Relaxed structures from a DFT study of the reaction SiH3CH3* → SiH2CH3* + H* on Ni/Si-terminated NiSi(111) precovered with 8.6 CO per nm²

They can include metastable forms and reference structures, such as a clean host or a free molecule. Learned potentials proposed many of the starting structures, and made any amorphous part.

A slab (C10Ni42O10Si48), relaxed in rev-vdW-DF2 with the first 51 atoms held:
110
Lattice="12.2077 0 0 -3.6401 9.4845 0 0 0 27.5" pbc="T T F"
Si 10.925 0.632 6
Si 5.643 3.794 6
Si 0.36 6.955 6
Ni 10.224 2.833 6.214
Ni 4.942 5.995 6.214
Ni -0.341 9.156 6.214
Si 5.426 0.475 6.349
Si 0.144 3.637 6.349
Si 7.069 6.798 6.349
Si 1.746 1.488 6.425
Si 8.671 4.65 6.425
Si 3.389 7.811 6.425
Ni 3.874 2.291 6.56
Ni -1.409 5.453 6.56
Ni 5.516 8.614 6.56
Si 8.455 1.331 6.774
Si 3.172 4.492 6.774
Si -2.11 7.654 6.774
Ni 6.365 2.25 7.511
Ni 1.083 5.412 7.511
Ni 8.008 8.573 7.511
Ni -0.119 1.743 7.78
Ni 6.806 4.905 7.78
Ni 1.523 8.066 7.78
Si 9.998 2.662 8.517
Si 4.716 5.824 8.517
Si -0.567 8.985 8.517
Ni 2.372 1.702 8.731
Ni 9.297 4.863 8.731
Ni 4.015 8.025 8.731
Si 6.102 0.357 8.942
Si 4.499 2.505 8.866
Si 0.82 3.518 8.942
Si -0.783 5.667 8.866
Si 7.745 6.68 8.942
Si 6.142 8.828 8.866
Ni 8.229 1.16 9.077
Ni 2.947 4.321 9.077
Ni -2.336 7.483 9.077
Si 0.603 0.2 9.291
Si 7.528 3.361 9.291
Si 2.246 6.522 9.291
Ni 10.721 1.119 10.028
Ni 5.438 4.28 10.028
Ni 0.156 7.441 10.028
Ni 4.236 0.612 10.296
Ni -1.046 3.773 10.296
Ni 5.879 6.934 10.296
Si 2.147 1.531 11.033
Si 9.072 4.692 11.033
Si 3.789 7.854 11.033
Ni 8.356 6.859 11.211
Ni 6.682 0.58 11.284
Ni 1.387 3.736 11.292
Si 8.84 1.386 11.352
Si 5.195 2.418 11.432
Si 3.559 4.553 11.372
Si -1.703 7.676 11.402
Si 6.86 8.705 11.433
Ni 2.039 6.329 11.46
Ni 7.304 3.207 11.634
Si -0.07 5.54 11.577
Ni -3.248 9.473 11.623
Si -0.301 2.232 11.872
Si 6.502 5.418 11.891
Si 1.31 8.512 11.876
Ni 9.747 3.11 12.605
Ni 4.967 8.923 12.634
Ni -0.792 9.464 12.582
Ni 3.308 2.645 12.655
Ni -1.995 5.78 12.836
Ni 4.3 6.293 12.758
Si 8.158 6.609 13.523
Si 6.463 0.338 13.609
Si 2.213 6.613 13.707
Ni 5.878 2.593 13.812
Si 1.148 3.624 13.764
Si 0.945 0.443 13.873
Si 9.516 1.153 13.89
Si 7.909 3.832 13.869
Ni 7.419 8.824 13.865
Si 4.193 4.33 13.981
Si -1.093 7.555 13.986
Si 3.886 1.229 14.267
Ni -0.614 2.095 14.255
Ni 6.201 5.424 14.31
Si 5.368 7.57 14.331
Ni 1.034 8.534 14.289
Si -1.547 4.24 14.42
Ni 0.203 5.705 14.425
C 8.05 0.142 14.552
C 2.782 3.246 14.604
C -2.016 8.698 15.288
O 3.087 2.153 15.471
O 4.611 8.578 15.493
C 6.202 2.39 15.552
C 9.101 4.128 15.567
C 7.38 8.593 15.637
C -0.455 2.11 16.045
C 6.133 5.48 16.106
C 1.287 8.596 16.061
C 0.216 5.638 16.214
O -1.984 8.733 16.485
O 6.361 2.221 16.68
O 8.791 4.181 16.714
O 7.409 8.439 16.778
O -0.295 2.146 17.18
O 6.011 5.529 17.245
O 1.513 8.64 17.184
O 0.311 5.537 17.355
